crystal	system	theory	remark	shortest bond from adsorbate N to surface Ir [Å]	longest N-H bond length within the adsorbate [Å]	N-N bond length within the adsorbate [Å]
N₂H₄ on acac-precovered Ir(211) (1.6 acac/nm²)	1.82 nm² cell, acac: acetylacetonate	rev-vdW-DF2	the layer rearranges into a higher form than its reference, and a lower one may exist; the layer has a lower arrangement that the search missed; the search may have missed a lower arrangement of the layer	2.14	1.05	1.48